Within HSE06, tetragonal LaAuGa6 in P4/mmm (external pressure of 15 GPa) is found to have a lowest optical phonon at the zone centre (negative if imaginary) of 38.48 cm⁻¹.

orthorhombic Cr2SnGe3 in Amm2 was studied in HSE06, where its shear modulus (Hill average) equals 106.3 GPa, its Young's modulus (Hill average) equals 257.4 GPa, its highest zone-centre vibration of the computed cell equals 312.6 cm⁻¹, its energy of mixing from CrSn2 and CrGe2 in the I4/mmm structure equals 59.59 meV/atom, its Poisson's ratio (Hill average) equals 0.211 and its longitudinal speed of sound in a polycrystal equals 5.906 km/s.